crystal	space group	method	remark	formation energy referenced to the R-3m phases of Al5As4Sb and Al5P4Sb [meV per atom]
Al10As3P5Sb2	Pm	DFT (r2SCAN)	doubtful: it includes the strain energy of another functional's geometry	7.793
monoclinic Al10As5P3Sb2	Pm	DFT (r2SCAN)	doubtful: it includes the strain energy of another functional's geometry	8.505